Calculated properties

| crystal | space group | method | result |
|---|---|---|---|
| BaMoO4 (barium molybdate) | P2_1/m | r²SCAN | elastic modulus c44 7.3 GPa; elastic modulus c55 13.2 GPa; elastic modulus c66 35.7 GPa; elastic modulus c15 -6.0 GPa; elastic modulus c25 -5.8 GPa; elastic modulus c35 -19.8 GPa |
| Sc2CoSn2 | I41/amd | r²SCAN | volume dependence of the magnetic moment, ∂ln m/∂ln V 1.75; K 88.1 GPa |
| Co3Si5Y2 | C2/c | r²SCAN | heat of formation -0.71 eV atom⁻¹ |
| La2Ag3Zn | Cm | r²SCAN | heat of formation -0.33 eV atom⁻¹ |
| Al3Ir4Nb | P4/mmm | r²SCAN | N(EF) including spin-orbit coupling 0.22 per eV per atom; atomization energy per atom with SOC 6.29 eV atom⁻¹ |
| CuGe6Y2 | Amm2 | r²SCAN | electron occupation of the 4d subshell per yttrium atom 2.2; normalized first moment of the occupied Y 4d projected density of states about EF -2.90 eV; electron occupation of the 3d subshell per copper atom 9.7; normalized first moment of the occupied Cu 3d projected density of states about EF -4.42 eV; electron occupation of the 4s subshell per germanium atom 1.4; normalized first moment of the occupied Ge 4s projected density of states about EF -8.84 eV |
| Bi2GeMnS6 | R3 | r²SCAN | effective hole mass parallel to the ab plane 1.2 m_0; hole effective mass along c 0.95 m_0 |
| Ag3Mg2Zn2 | C2/m | r²SCAN | resistivity × MFP, worst axis 11.0 ×10⁻¹⁶ Ω m² |
| HgS4SiTl2 | I-42m | r2SCAN+rVV10 | heat of formation -0.56 eV atom⁻¹ |
| CrGeMoO6 | P4_2nm | r2SCAN+U | E_above_hull 3 meV/atom; mass per unit volume 5.76 g cm⁻³ |
| TbCo9Si4 | I4/mcm | r²SCAN | absorptive part of the interband relative permittivity at 0.5 eV 80; absorptive part of the interband relative permittivity at 0.75 eV 70; absorptive part of the interband relative permittivity at 1 eV 39; absorptive part of the interband relative permittivity at 1.25 eV 31; absorptive part of the interband relative permittivity at 1.5 eV 27; absorptive part of the interband relative permittivity at 2 eV 19 |
| S4Ti3 | P6_3/m | r²SCAN | average Bader charge of Ti 1.62 e; average Bader charge of S -1.22 e |
| NbPt5 | Cmmm | r²SCAN | bulk modulus B0 262 GPa |
| Cs2O7Pu2 | C2/m | r²SCAN | distance between the nearest plutonium and oxygen atoms 1.81 Å; distance between the nearest cesium and oxygen atoms 2.97 Å |
| Sc2As | P-62m | r²SCAN | average Bader charge of Sc 1.17 e; average Bader charge of As -2.35 e |
| Ag2BaS2Se2Si | C2 | r2SCAN+rVV10 | electron effective mass 0.22 m_0 |
| SiSnV2Zr2 | P4mm | r²SCAN | electron occupation of the 5p subshell per tin atom 3.1; normalized first moment of the occupied Sn 5p projected density of states about EF -2.84 eV; electron occupation of the 3p subshell per silicon atom 3.1; normalized first moment of the occupied Si 3p projected density of states about EF -2.94 eV |
| HfV2 | I4/mmm | r²SCAN | wavelength of the reflectance dip 670 nm; reflectance R(λ_dip) 48 % |
| C8H18BrNO2SZn | P-1 | r2SCAN+rVV10 | EFG Vzz (Br) 19.7 ×10²¹ V/m²; EFG asymmetry (Br) 0.02; absolute value of eQV_zz/h at the bromine nucleus 147 MHz; highest-frequency Br NQR line 73.6 MHz |
| CoFeHfSi2 | I-4m2 | r²SCAN | density of states at the Fermi level 0.47 per eV per atom |
| Am6HfO12 | R-3 | r²SCAN | resistivity × MFP, worst axis 91.5 ×10⁻¹⁶ Ω m²; charge-current spin polarization Pj 100 % |
| In3PaSe6Sr2 | C2/m | r2SCAN+rVV10 | energy separation between the two highest valence bands 0.40 eV |
| Au12MgZn6 | R-3 | r²SCAN | Au 5d partial density of states at the Fermi level per eV per Au atom 0.075; Zn 3d partial density of states at the Fermi level per eV per Zn atom 0.005 |
| Na3O6RuSr2 | C2/m | r²SCAN | electron density-of-states effective mass 12 m_0; 300 K effective density of conduction-band states NC 9.9e+20 per cm³; CB1–CB2 separation within the CBM spin channel 0.00 eV; effective mass of a hole (m*h) 7.0 m_0; hole DOS effective mass 8.9 m_0; effective valence band density of states (300 K) 6.6e+20 per cm³ |